rev-vdW-DF2 predicts that the reaction ScI* → Sc* + I* on Sc/Si-terminated ScSi(010) (axes c < a < b) has a Sc-I distance in the transition state (breaking bond) of 5.54 Å, a magnitude of the transition state's imaginary frequency (rigid slab) of 12 cm-1, a net Bader charge on the adsorbate in the transition state of -0.41 e and a zero-point correction to the forward barrier of -0.01 eV.